Ga₄LaPt₆ in No. 187, neutral La_{Ga} center (9-fold site), vs. pure elements, 33 atoms/cell by DFT-HSE06 (remark: doubtful: it includes the strain energy of another functional's geometry) → formation enthalpy 1.60 eV
AgTa₇ in No. 229 by EAM (force field) → incompressibility 168 GPa